DFT results

compound & space group & theory & energy released on reaction with solid magnesium [eV per Mg atom] & first-step magnesium uptake by weight of starting material [%] \\
\hline
V (vanadium) & Im$\bar{3}$m, #229 & DFT-r2SCAN & 0.00 & 0.0 \\